| compound | case | theory | remark | result |
|---|---|---|---|---|
| InGaZnO4 quenched into the amorphous state at 270 K ps⁻¹ | O atom (bonded to 2 Ga; 2.62 Å from the defect) at interstitial H (charge +1; as a hydroxyl; nearest metals Zn at 2.5 Å, In at 2.8 Å, In at 2.8 Å, Ga at 3.0 Å and In at 3.1 Å) | r²SCAN | such values missed their lab check; a learned potential made the glass | ¹⁷O quadrupole coupling constant (C_Q) 4.79 MHz; quadrupolar asymmetry 0.86 |
| amorphous SiO2 with 4.1 OH per nm² | reaction O-H* + Ru(EtCp)2 → O-Ru(EtCp)* + EtCpH (Ru(EtCp)2 = bis(ethylcyclopentadienyl)ruthenium) at a full inhibitor layer of methanesulfonic acid (bound by MeSO3H + OH* → CH3SO3* + H2O; 3.4 per nm²), less one molecule per cell,, 1.45 nm² cell | rev-vdW-DF2//r2SCAN+rVV10 | not checked against measurements; from a constrained structure, not a true saddle; one patch of a glass that a learned potential made; the slab has a lower form | ETS − E(separated reactants) 2.10 eV; activation barrier from the adsorbed state 2.89 eV |